First-principles data

r²SCAN predicts that a freestanding 3.89-nm-thick (010)-oriented thin film of HfSi$_{2}$ [Cmcm, No. 63] (atomic layers: 26, termination: Si on Hf (both surfaces), as-cut outer layer spacing: 2.10 Å) has a geometry-optimised interlayer separation (layers 1 and 2 from the top) of 2.211 Å, a geometry-optimised interlayer separation (layers 2 and 3 from the top) of 0.604 Å and a geometry-optimised interlayer separation (layers 3 and 4 from the top) of 1.607 Å.